* amorphous organosilicate dielectric (SiCOH) averaging 0.33 methyl groups per silicon atom (simulated as Si₃₀C₁₀O₅₅H₃₀), one He atom, most favorable site in one cell, center to nearest glass atom 2.77 Å before insertion, shortest contact after insertion 2.79 Å for He–H: r2SCAN+rVV10 (remark: not checked against measurements; the glass is a bond-switching model) solution energy (relative to the free gas, negative if bound) -0.03 eV, ZPE correction to the solution energy 0.01 eV
* an extra Ag atom in amorphous As2Se3, charge 0, mean over cells' lowest sites: r2SCAN (remark: not checked against measurements; a learned potential made the glass; charge or spin leaves the guest in some cells; the guest binds to a flaw of the glass in some cells) E_sol vs. bulk Ag 0.31 eV, solution energy relative to an isolated Ag atom -2.56 eV
* hydrogenated amorphous silicon nitride (a-SiN:H, 20 at.% H, Si₄₄N₆₂H₂₆ supercell), one NH3 molecule, most favorable site in one cell, center to nearest glass atom 1.89 Å before insertion, shortest contact after insertion 1.78 Å for H–N: r2SCAN+rVV10 (remark: not checked against measurements; the glass is a bond-switching model; for the intact gas, which may also react with the glass) solution energy (relative to the free gas, negative if bound) -0.82 eV, ZPE correction to the solution energy 0.17 eV
* pentatitanium trisilicide (P6₃/mcm), Li interstitial defect (Liᵢ): r2SCAN (remark: not checked against measurements) impurity formation energy of Li with μ_Li = E_bulk(Li) 1.98 eV
* additional silicon atom in the amorphous WN matrix, initial guess: largest voids, structure relaxed, mean across sites: RPBE on r2SCAN geometries (remark: not checked against measurements; a learned potential made the glass) E_sol vs. bulk Si 0.16 eV
* interstitial Sn atom in organosilicate glass (SiCOH) with 25% CH₂ bridges, total cell charge 0, mean over cells of the lowest-energy site: r2SCAN (remark: not checked against measurements; the glass is a bond-switching model) E_sol vs. bulk Sn 1.89 eV, solution energy relative to an isolated Sn atom -1.24 eV
* SiO₂ with an amorphous structure, one Ne atom, most favorable site in one cell, center to nearest glass atom 3.02 Å before insertion, shortest contact after insertion 3.04 Å for Ne–O: r2SCAN+rVV10 (remark: not checked against measurements; a learned potential made the glass) solution energy (relative to the free gas, negative if bound) -0.16 eV, ZPE correction to the solution energy 0.01 eV
* fluorosilicate glass (SiOF) with 7% F (modelled as Si36F8O68), one Ne atom, at one cell's lowest site, centred 2.92 Å from the nearest atom of the undisturbed glass, closest contact Ne to O 2.94 Å: r2SCAN+rVV10 (remark: not checked against measurements; the glass is a bond-switching model) solution energy (relative to the free gas, negative if bound) -0.15 eV, ZPE correction to the solution energy 0.01 eV
* Ti2CN (I41/amd), interstitial Ag, an ordered alloy: r2SCAN (remark: not checked against measurements; it pushes an atom of C off its site) impurity formation energy of Ag with μ_Ag = E_bulk(Ag) 10.94 eV
* Ti₂AlN (P6₃/mmc), N-site Si (Si(N)): RPBE on r2SCAN geometries (remark: not checked against measurements) solution energy of Si relative to bulk Si and N₂ 4.99 eV
* an extra Cu atom in amorphous TiO2, charge +2, Fermi level at mid-gap, mean over cells' lowest sites: HSE06 on r2SCAN geometries (remark: not checked against measurements; a learned potential made the glass) solution energy relative to an isolated Cu atom -4.27 eV
* tungsten (Im-3m), substitutional Co impurity (Co(W)): PBEsol on r2SCAN geometries (remark: not checked against measurements) impurity formation energy of Co with μ_Co = E_bulk(Co) 1.12 eV